ordered Hf0.25Ti0.75N [C2/m, No. 12], (100) biaxial strain, ε_∥ = +2.4%, ε_⊥ = 0 / PBE / density of electronic states g(E) within roughly 0.4 eV on either side of the Fermi level: 0.435 states/eV per atom / strain energy: 21.82 meV/atom / average in-plane stress (σ_xx + σ_yy)/2 (tensile > 0): 13.56 GPa
PdNiSi2 [P21/m, No. 11], -0.75% (001) biaxial strain / WC / density of electronic states g(E) within roughly 0.4 eV on either side of the Fermi level: 0.287 states/eV per atom
GeFe2O4 [Fd-3m], no spin / PBEsol (remark: doubtful) / density of electronic states g(E) within roughly 0.4 eV on either side of the Fermi level: 0.877 states/eV per atom
ordered PtSe1.25Te0.75 [P3m1, No. 156], under uniaxial strain of +3% in the [1-100] direction / PBE+D3(BJ) / density of electronic states g(E) within roughly 0.4 eV on either side of the Fermi level: 0.329 states/eV per atom / strain energy: 7.309 meV/atom / uniaxial stress σ (positive in tension): 3.776 GPa
La4MnFe3Si4 [P-4m2, No. 115] / PBEsol / density of electronic states g(E) within roughly 0.4 eV on either side of the Fermi level: 0.931 states/eV per atom / spin polarization near E_F: -18.82 % / maximum atom-resolved spin moment: 1.300 μ_B
ZrTa2C3 [Cmcm] / PBE (remark: doubtful) / density of electronic states g(E) within roughly 0.4 eV on either side of the Fermi level: 0.289 states/eV per atom
Li2VSe2 [P-4m2, No. 115], spin polarization neglected / LAK / density of electronic states g(E) within roughly 0.4 eV on either side of the Fermi level: 0.969 states/eV per atom
NbWFe2Ga4Ge4 [I-42m, No. 121] / r2SCAN (remark: not the ground state) / density of electronic states g(E) within roughly 0.4 eV on either side of the Fermi level: 0.444 states/eV per atom / spin polarization near E_F: -7.47 % / maximum atom-resolved spin moment: 2.371 μ_B
Os4AlGaO8 [F-43m, No. 216], constrained to the Fe4AlGaO8 lattice / PBEsol / density of electronic states g(E) within roughly 0.4 eV on either side of the Fermi level: 0.649 states/eV per atom
tungsten triselenide (WSe3) [P6/mmm, No. 191] / PBEsol / density of electronic states g(E) within roughly 0.4 eV on either side of the Fermi level: 0.723 states/eV per atom
CaPtGa [Pnma], +2% uniaxial strain along [100] / r2SCAN / density of electronic states g(E) within roughly 0.4 eV on either side of the Fermi level: 0.524 states/eV per atom / strain energy: 1.851 meV/atom / uniaxial stress σ (positive in tension): 1.336 GPa
Li8VO6 [R-3, No. 148] / LDA (remark: doubtful) / density of electronic states g(E) within roughly 0.4 eV on either side of the Fermi level: 0.241 states/eV per atom / spin polarization near E_F: 99.08 %
V5B2Si [I4/mcm, No. 140], under uniaxial strain of +2% in the [110] direction / RPBE / density of electronic states g(E) within roughly 0.4 eV on either side of the Fermi level: 0.457 states/eV per atom
nickel (Ni) [I4/mmm, No. 139] / WC (remark: doubtful) / density of electronic states g(E) within roughly 0.4 eV on either side of the Fermi level: 2.121 states/eV per atom
HfTi2VO8 [P-4m2, No. 115], (001) biaxial strain, ε_∥ = +3.6%, ε_⊥ = 0 / PBEsol / density of electronic states g(E) within roughly 0.4 eV on either side of the Fermi level: 0.298 states/eV per atom / spin polarization near E_F: 85.67 % / maximum atom-resolved spin moment: 0.941 μ_B / average in-plane stress (σ_xx + σ_yy)/2 (tensile > 0): 13.99 GPa
TaNbSeSTe2 [P3m1, No. 156], at 8 GPa / MS2 / density of electronic states g(E) within roughly 0.4 eV on either side of the Fermi level: 0.770 states/eV per atom